DFT results

Compound; Space group; System; Theory; Result
Ca4YSe5; I4/m; (110) surface, 13.0 Å film; r²SCAN; "average nearest-neighbor distance 2.856 Å; vertical distance between the film's topmost and bottommost nuclei 11.86 Å; shortest interatomic distance 2.767 Å"
Ca8BiSb5; I-4; In(Sb) center (site 1 of 2), 1 in 10; SCAN; N(E) within ~0.4 eV of EF 0.280 states/eV per atom
RhCo3N; Pm-3m; -; HISS; largest local spin magnetic moment μ_spin 2.136 μB
Y2GaSi2; P4/mbm; -; LDA; N(E) within ~0.4 eV of EF 0.370 states/eV per atom
YAlCO(11-20) surface; R-3m; 5.2 Å film; MACE-MPA-0 (machine-learned potential); E_surf 1.60 J/m²
Pt2Pd2Sn; -; (100) film, about 9 Å thick ({100} on the underlying tetragonal axes), with Ni for the outermost Pd; PBEsol; total magnetic moment per atom 0.09 μ_B/atom
Co2NiCu; P3m1; -; PBEsol; compression modulus 216 GPa
Co8Ga(001) surface; I4/mmm; 7.0 Å film; PBEsol; "average nearest-neighbor distance 2.384 Å; vertical distance between the film's topmost and bottommost nuclei 5.430 Å; shortest interatomic distance 2.365 Å"